Within r²SCAN+rVV10, the band of the Si-O stretch of OH bonded to Hf and Si (mixed with the torsion of OH bonded to Si; 2 modes per cell) at the reacting site before the step Hf-O-H* + SiH(NMe2)3 → Hf-O-SiH(NMe2)2* + HNMe2 (earlier: HfCl4 binds at O-H and loses Cl as HCl, then H2O replaces the grafted group's Cl with OH, releasing HCl (three times)) on OH-terminated α-cristobalite SiO2(101) with 4.9 single Si-OH groups per nm² (slab model with a cell area of 1.6 nm²) (remark: such values missed their lab check in r2SCAN+rVV10) is found to have an intensity-weighted harmonic frequency ΣI_iω_i/ΣI_i of 843 1/cm and a ν̃_harm with H replaced by ²H of 731 1/cm.